Calculated properties

Calculations on W5Se6Te4 (P-3m1) with r²SCAN yield a theoretical band gap of 0.0 eV.
With HLE17, we obtain for NaCl (R3m) a theoretical band gap of 6.5 eV. As measured, NaCl (Fm-3m) has a band gap of 9.0 eV (approximate value).
Calculations on NiRh3Co4 (P4mm) (under uniaxial strain of -2.25% in the [110] direction, other dimensions fixed) with r²SCAN yield a theoretical band gap of 0.0 eV.
Calculations on NaHSe (sodium hydroselenide) (P2_1/m) with BEEF-vdW yield a theoretical band gap of 2.5 eV.
With LC-ωPBE, we obtain for BaCaHgP2 (Cmc21) a theoretical band gap of 5.4 eV.
With HSEsol, we obtain for CdAl4Sb4Se (R3m) a theoretical band gap of 1.4 eV.
Calculations on Se (elemental selenium) (R-3) (at a pressure of 1.5 GPa) with rev-vdW-DF2 yield a theoretical band gap of 0.7 eV. Experiment gives Se (rhombohedral (Se6 rings), R-3) at ambient pressure a band gap of 1.9 eV.
With HSE06, we obtain for RbNaLiNiO2 (I-4m2) (remark: doubtful: the run may have ended in a false, metastable or unconverged electronic or spin state) a theoretical band gap of 0.0 eV.
Calculations on C8H6N2S6 (P2_1/c) (at a pressure of 2 GPa) with HSE06+D3 yield a theoretical band gap of 1.0 eV.
Calculations on GeTe3 (P4/mmm) with HSE12s yield a theoretical band gap of 0.0 eV.
With LDA, we obtain for RbK2Cu3P2 (R-3m) a theoretical band gap of 1.2 eV.
With HSE06, we obtain for Th4N2Bi2SO (C222) (+0.5% (100) biaxial strain) a theoretical band gap of 0.6 eV.